Simulation summary

formula & space group & case & functional & remark & result \\
\hline
amorphous In-Ga-Zn oxide (In:Ga:Zn = 10:1:1) & - & O atom (bonded to 3 In; 3.59 Å from the defect) at an O vacancy (charge 0; the missing O was bonded to 3 In; nearest metals In at 1.7 Å, In at 2.1 Å, In at 2.1 Å, In at 3.1 Å and In at 3.6 Å) & r2SCAN & not checked against measurements; a learned potential made the glass; with the core hole its sign may differ & initial-state chemical shift of the O 1s binding energy from its mean in the defect-free film -0.21 eV; O 1s binding energy shift without final-state effects, relative to the same atom in the absence of the defect 0.19 eV \\
Al2O3 & R-3c & corundum-type structure, in tension along [0001], other stresses relaxed & HSE06 on r²SCAN geometries & the same calculation in r2SCAN missed its lab check; in r2SCAN an instability sets in before the peak & theoretical tensile strength (estimated at the strain of the r2SCAN stress peak) 66.3 GPa \\
O_i in an m-HfO$_2$(010) stack between TiN(001) electrodes with 3.7 O/nm² in excess & - & 2.0 Å from the electrode's outer plane at interface 2, 9.4×10¹³ per cm² & PBEsol & one site in one model & ΔN$_{Bader}$ of the electrode due to the defect (positive for electrons gained) -0.95; atoms-in-molecules (AIM) net charge on the oxygen atom -1.25 e \\
atomic O adsorbed on amorphous HfO2 with 6.7 F per nm² & - & coverage 0.84 per nm² & r²SCAN+rVV10 & one small patch, and a learned potential made the glass; the surface is metastable, as it has a lower form; a bond of the surface opens & d$_{min}$(O_ads-Hf_surf) 2.15 Å; minimum O–O bond length, adsorbate to surface 1.47 Å \\
α-GeTe & R3m & B on Te's site & r²SCAN+rVV10 & - & boron Bader net charge at a total defect charge of -3 -0.81 e \\
bulk ZnO (P63mc) in which lanthanum occupies 6.25% of the zinc positions (impurity density 2.6×10²¹ cm⁻³) & - & periodic array of neutral dopants, at the undoped r2SCAN lattice, no spin-orbit coupling & HSE06 on r²SCAN geometries & not checked against measurements & electron Fermi energy (E$_F$ − E$_c$) with the donors replaced by host atoms and their electrons compensated by jellium 1.854 eV \\
amorphous SiN:H network in which H makes up 20% of the atoms (Si$_{44}$N$_{62}$H$_{26}$ cell) & - & one Ar atom, at one cell's bottleneck, in a ring of 6 Si and 6 N atoms, centred 1.03 Å from the nearest atom of the undisturbed glass, closest contact Ar to H 2.16 Å, at the transition state & r²SCAN+rVV10 & the glass is a bond-switching model & Bader topological charge of Ar -0.05 e; largest atomic displacement u$_{max}$ (glass atoms only) 1.53 Å; deformation energy of the glass 1.78 eV \\
amorphous SiOCN with 11% H (modelled as Si40O40N18C10H14) & - & one CO2 molecule, at one cell's lowest site, centred 2.89 Å from the nearest atom of the undisturbed glass, closest contact O to H 2.57 Å & r²SCAN+rVV10 & not checked against measurements; the glass is a bond-switching model; for the intact gas, which may also react with the glass & incorporation energy E$_{inc}$ (free-gas reference, negative means bound) -0.52 eV; vibrational zero-point contribution to the solution energy E$_{sol}$ 0.02 eV \\
ScCu4Sn & F-43m & r2SCAN structure & LAK + Boltzmann transport with a constant mean free path & the same calculation in r2SCAN missed its lab check; the lattice has imaginary phonons at 295 K in one or more functionals & ordinary low-field Hall coefficient R$_H$ at 295 K (negative for electrons) -2.52 ×10⁻¹⁰ m³/C \\
amorphous phase of In-Ga-Zn-O with 4:2:3 cation stoichiometry & - & In atom (bonded to 5 O; 3.86 Å from the defect) at interstitial H (charge +1; as a hydroxyl; nearest metals Zn at 2.3 Å, Zn at 2.4 Å, In at 2.7 Å, In at 2.8 Å and Ga at 2.9 Å) & r2SCAN & not checked against measurements; a learned potential made the glass; the structure isn't a minimum in HSE06; includes a lasting rearrangement of the glass; without the cell's charged background, about 0.2 eV higher per unit of positive charge; with the core hole its sign may differ & initial-state chemical shift of the In 1s binding energy from its mean in the defect-free film 0.09 eV; In 1s binding energy shift without final-state effects, relative to the same atom in the absence of the defect 0.03 eV \\
wurtzite GaN co-doped with Mg (25% of cation sites) and Ta (12.5% of cation sites) & - & stress-free, one quasi-random Ga30Mg12Ta6N48 cell & r²SCAN+rVV10 & - & effective CN of N 3.9; average bond distance of N to its bonded neighbors 1.973 Å \\
α-cristobalite SiO$_2$(101) surface with 4.9 single silanol groups per nm² & - & reacted GaMe (split into GaHO (with OH from the slab, with no bond to the surface) and CH3 (on Si)), coverage 0.61 per nm² & r²SCAN on r²SCAN+rVV10 geometries & other products may be lower & adsorbate-induced vacuum level shift relative to the adsorbate-free surface -0.12 eV \\
bare Cu(100) & - & ordered monolayer of the alkyne C20H38 (R-C≡CH → RCC* + ½ H2, R = octadecyl), 3.94 molecules per nm², 1 per cell & rev-vdW-DF2 & - & N$_{gauche}$ in the tails 0 per cell; mean molecule–substrate bond count 6 per molecule; average distance from the adsorbate's C to the surface Cu atoms it is bonded to 2.12 Å \\
isolated system of one neutral nickel atom and one neutral arsenic atom & - & lowest electronic state found, positive if the As end is positive & scalar-relativistic r²SCAN & - & electric dipole moment at an internuclear distance of 0.6 Å 2.02 D; electric dipole moment at an internuclear distance of 0.7 Å 0.68 D; electric dipole moment at an internuclear distance of 0.8 Å -0.27 D; electric dipole moment at an internuclear distance of 0.9 Å -0.82 D; electric dipole moment at an internuclear distance of 1 Å 1.12 D; electric dipole moment at an internuclear distance of 1.1 Å 0.58 D \\
calcium-doped ZrO$_2$ in the polar Pca2_1 phase, Ca on 3.12% of cation sites with compensating V_O on 1.56% of O sites & - & (111) film at -2% biaxial strain, one quasi-random Zr31CaO63 cell & LDA & not checked against measurements & mean static relative permittivity at constant strain 24.4; static relative permittivity ε$_r$ along the film normal at constant strain 25.6; ⟨ε$_∞$⟩ 5.43; ε$_{11}$^S (static, a = long axis) 20.2; clamped static relative permittivity along b 24.8; ε$_{33}$^S (static, polar axis c) 28.1 \\
aqueous-phase scission of the germanium–tin bond in GeH$_3$-SnH$_3$ (a molecular model for GeSn) by HF & - & 3 further explicit waters, etchant at 1 mol/L, direct path with no adduct & ωB97M-V/C-PCM//B3LYP-D4 & this method missed its lab check & free energy of the pre-reaction complex with respect to the isolated reactants at 25 °C 44.0 kJ mol⁻¹; Gibbs energy of the first transition state relative to the separated reactants (Ge-F forms, Ge-Sn breaks and 2 H transfers, 25 °C) 154.3 kJ/mol; ΔG(separated reactants → intermediate) at 25 °C, with the bond cleaved and a new substituent on the central atom 147.4 kJ mol⁻¹; Gibbs free energy of TS2 (2 H transfers) relative to the separated reactants at 25 °C 149.1 kJ mol⁻¹; ΔG$_{PC}$ relative to isolated reactants (T = 25 °C) 53.5 kJ mol⁻¹ \\
isolated system of one neutral iridium atom and one neutral thallium atom & - & lowest electronic state found, spin-unrestricted & scalar-relativistic CCSD(T) & unlike r2SCAN's & net number of unpaired spins at a separation of 0.45 Å 2 \\
the gas-phase ion-pair formation e⁻ + HCNH → NH⁻ + CH⁺ + e⁻ & - & parent molecule: iminomethyl radical & r²SCAN-D4//ωB97X-D3(BJ) & not checked against measurements & minimum energy thermochemically required for the reaction at 0 K 17.78 eV \\
gas-phase reaction NiBr2 + SiH4 → NiHBr + SiH3Br & - & - & transition-state theory on ωB97M-V//PBE0-D3(BJ) & not checked against measurements; the saddle lies below the separated products; the program warned about an electronic state; oxidative addition wasn't searched & log10 of the effective first-order rate constant in s⁻¹ for 100 Pa of coreactant at 200 °C -2.6; log10 of the effective first-order rate constant in s⁻¹ for 100 Pa of coreactant at 300 °C -1.3; log10 of the effective first-order rate constant in s⁻¹ for 100 Pa of coreactant at 400 °C -0.4 \\
amorphous In-Ga oxide (In:Ga = 1:1) & - & 108 O atoms, defect-free, quenched sample 4 & r2SCAN & not checked against measurements; a learned potential made the glass & average initial-state chemical shift in O 1s binding energy for the 4 sites that are 3-fold coordinated by gallium, referenced to the mean over all oxygen sites 0.24 eV; initial-state ΔBE(O 1s), avg. of the 23 atoms bonded to 2 In + 1 Ga vs. avg. of all O -0.24 eV; initial-state ΔBE(O 1s), avg. of the 8 atoms bonded to 2 In + 2 Ga vs. avg. of all O 0.30 eV; average initial-state chemical shift in O 1s binding energy for the 6 sites that are 3-fold coordinated by indium, referenced to the mean over all oxygen sites -0.34 eV; initial-state ΔBE(O 1s), avg. of the 14 atoms bonded to 3 In + 1 Ga vs. avg. of all O 0.15 eV; average initial-state chemical shift in O 1s binding energy for the 8 sites that are 4-fold coordinated by indium, referenced to the mean over all oxygen sites -0.01 eV \\
thermal ALD of iridium on Ir(211) from (1,5-cyclooctadiene)(cyclopentadienyl)iridium and H$_2$ & - & doses: 10 Pa for 2 s then 100 Pa for 10 s, with 5 s purges, cod: 1,5-cyclooctadiene & a mean-field microkinetic model on optB88-vdW//rev-vdW-DF2 (worse than guessing on published processes) & this model missed its lab check; every site acts as a step edge in the model; the model has no sink for the precursor's carbon, so any that stays limits growth; self-limited growth & net Ir GPC at 300 °C 1.5 atoms/nm²; net Ir GPC at 400 °C 1.5 atoms/nm² \\
unsupported (110) nanosheet comprising 8 cationic layers of m-ZrO$_2$ (P21/c) & - & with 3 NH3 taken up on each face per 39 Å² cell & r²SCAN+rVV10 & not checked against measurements & percentage change from bulk in the separation of cation layers 1 and 2 (labelled from the surface inwards, mean of upper and lower faces) -4.8 %; percentage change from bulk in the separation of cation layers 2 and 3 (labelled from the surface inwards, mean of upper and lower faces) 1.8 %; percentage change from bulk in the separation of cation layers 3 and 4 (labelled from the surface inwards, mean of upper and lower faces) -1.4 %; percentage change from bulk in the separation of cation layers 4 and 5 (labelled from the surface inwards, mean of upper and lower faces) 0.8 % \\
the reaction Ru(Me-amd)2(CO)2(g) + 2 BH3(g) → Ru(s) + 2 BH2N(C(CH3)(NCH3))(CH3)(g) + 2 CO(g) + H2(g) & - & Me-amd: N,N'-dimethylacetamidinate & ωB97M-V with measured sublimation enthalpies & this method missed its lab check & Δ$_r$H(298 K) -2.43 eV \\
amorphous Ta2O5 with 4.7 OH per nm² & - & reaction O-Hf(NEtMe)3* + H2O → O-Hf(NEtMe)2(OH)* + HNEtMe (co-reactant's ligand exchange; following O-H* + Hf(NEtMe)4 → O-Hf(NEtMe)3* + HNEtMe; the grafted Hf is bonded to one O and one OH of the surface), 1.27 nm² cell & transition-state theory on HSE06-D3(BJ)//r²SCAN+rVV10 & r2SCAN+rVV10 missed its lab check on barriers; a barrierless path may exist; a higher saddle may lie on the way; one patch of a glass that a learned potential made & log10 of the number of barrier crossings per second per free site from the gas at 1 Torr, 100 °C 2.0; log10 of the number of barrier crossings per second per free site from the gas at 1 Torr, 200 °C 1.9; log10 of the number of barrier crossings per second per free site from the gas at 1 Torr, 300 °C 1.8; log10 of the number of barrier crossings per second per free site from the gas at 1 Torr, 400 °C 1.8; log10 of the rate constant in s⁻¹ from the adsorbed state at 100 °C 2.3; log10 of the rate constant in s⁻¹ from the adsorbed state at 200 °C 4.4 \\
amorphous Si3N4 with 4.3 NH2 and 4.3 NH per nm² & - & reaction N-H* + Ru(tmm)(CO)3 → N-Ru(CO)3(tmm·H)* (Ru(tmm)(CO)3 = tricarbonyl(trimethylenemethane)ruthenium) at a full inhibitor layer of CF3COOH (bound by CF3COOH + NH2* → C2O2F3* + NH3; 3.4 per nm²), 1.16 nm² cell & rev-vdW-DF2//r²SCAN+rVV10 & not checked against measurements; from a constrained structure, not a true saddle; its edge-sharing tetrahedra may be unusually reactive; one patch of a glass that a learned potential made; the slab has a lower form; the true top may be higher & transition-state energy relative to the separated reactants 1.81 eV; barrier height measured from the adsorbed state 2.22 eV; shift of the transition-state energy by the inhibitor, inhibited less uninhibited surface, each at its best site 1.42 eV \\
O-terminated TiN(111) with 1 ML O on the sites of the next N layer and H on 1/3 of the O atoms & - & reaction O-H* + Hf(NO3)4 → O-Hf(NO3)3* + HNO3, 0.93 nm² cell & rev-vdW-DF2//r²SCAN+rVV10 & not checked against measurements & net reaction energy with reactants and products at infinite separation -0.60 eV; reaction energy from the separated reactants to the separated products, with the surface annealed -0.71 eV \\
In_Ni substitutional defect 3.8 Å beneath the Ni-terminated (100) surface of δ-Ni$_2$Si & - & axes b < a < c, In relaxes off the site & rev-vdW-DF2 & a host atom moved far off its site & z(In) − z(top atoms of clean surface) -1.89 Å; distance of In from the ideal lattice position 1.95 Å; shortest In–Ni distance 2.47 Å; shortest In–Si distance 2.66 Å; atoms-in-molecules (AIM) charge of indium 0.45 e; maximum atomic displacement d$_{max}$ in the host 1.40 Å \\
gaseous RuO3F & - & name: fluorotrioxoruthenium & r²SCAN-D4//ωB97X-D3(BJ) & not checked against measurements; the double hybrid and the other functionals disagree & ionisation energy (vertical) 10.30 eV; IP_ad 10.09 eV; VDE (anion) 3.40 eV \\
InGaZnO$_4$ & P2/m & point defect V$_\text{Ga}$, with its cations ordered, in its lowest form at each charge & r2SCAN & a doubtful state; not checked against measurements & (0/3−) level relative to the valence band maximum 0.66 eV; shift per unit pressure of the (0/-3) defect level measured from the valence band edge, E$_T$ − E$_V$ -1 meV/GPa; pressure coefficient of E$_C$ − ε(0/-3) 21 meV/GPa \\
GaN & P63mc & wurtzite structure, in compression along [0001], other stresses relaxed & r2SCAN & - & relative volume change at 0.8% compressive strain -0.5 %; relative volume change at 2% compressive strain -1.2 %; relative volume change at 4% compressive strain -2.3 %; relative volume change at 6% compressive strain -3.4 %; relative volume change at 8% compressive strain -4.3 %; relative volume change at 10% compressive strain -5.2 % \\
amorphous In-Ga-Zn oxide (In:Ga:Zn = 1:1:2) & - & O atom (bonded to 2 In and 2 Zn; 3.54 Å from the defect) at interstitial H (charge +1; as a hydroxyl; nearest metals Ga at 2.4 Å, Zn at 2.5 Å, Zn at 2.6 Å, Zn at 2.8 Å and Ga at 2.9 Å) & LAK on r²SCAN geometries & such values missed their lab check; a learned potential made the glass & ¹⁷O QCC (C_Q) 3.85 MHz \\
adsorbed HCHO on Si(111):H with every surface Si site bearing one H & - & coverage 0.87 per nm², intact & r²SCAN+rVV10 & - & substrate deformation energy E$_{def}$,sub 0.01 eV; molecular deformation energy on adsorption 0.00 eV; adsorbate-surface interaction energy relative to the deformed fragments -0.16 eV; E$_{ads}$,nl (nonlocal dispersion part of the adsorption energy) -0.10 eV; adsorption-induced change in zero-point energy 0.03 eV; highest harmonic vibrational frequency of the adsorbate 2908 1/cm \\